First-principles data

amorphous In-Ga-Zn oxide (In:Ga:Zn = 1:2:1), Zn atom (neighbours O at 1.89, 1.92, 1.99 and 2.15 Å; nearest metal In at 2.92 Å; 4.43 Å from the defect) at interstitial H (charge 0; as H on metal; nearest metals Zn at 1.7 Å, Ga at 2.5 Å, Ga at 2.8 Å, Ga at 2.9 Å and In at 2.9 Å)
functional: r2SCAN meta-GGA
remark: a learned potential made the glass; the isotropic part lacks core polarization; this form is never the stable one in HSE06
isotropic HFCC of ⁶⁷Zn: -5.3 MHz
smallest-magnitude principal value of the ⁶⁷Zn hyperfine tensor: -3.4 MHz
intermediate-magnitude principal value of the ⁶⁷Zn hyperfine tensor: -5.8 MHz
⁶⁷Zn hyperfine tensor eigenvalue of greatest magnitude: -6.7 MHz